DFT results

compound & space group & functional & remark & ΔE_mix vs. Imma WMoO6 and Imma TeMoO6 [meV/atom] \\
\hline
WTeMo2O12 & Imm2 & LDA & doubtful: the cell and its end members may not have kept one structure & -4.857 \\